Calculated properties

Calculations on a Cl atom (in Cl2HSi; bonded to Si) of reacted SiHCl3 (split into Cl2HSi (on Al) and Cl (on Al)) on bare Al(111) (coverage 0.91 per nm²) with r2SCAN+rVV10 (remark: other products may be lower) yield a d(Cl–Si) of 2.08 angstrom and a height above the topmost non-hydrogen atom of the adsorbate-free surface of 3.5 angstrom. With r2SCAN+rVV10, we obtain for a Cl atom (in Cl3Si; bonded to Si; one of 3 alike) of the adsorbed product of the step O-H* + SiCl4 → O-SiCl3* + HCl on hydroxylated wurtzite ZnO(10-10) slab with surface densities of 3.0 terminal OH, 3.0 bridging OH and 3.0 H2O per nm² (coverage 0.75 per nm²) (remark: the product may have lower forms) a d(Cl–Si) of 2.05 angstrom and a height above the topmost non-hydrogen atom of the adsorbate-free surface of 1.4 angstrom.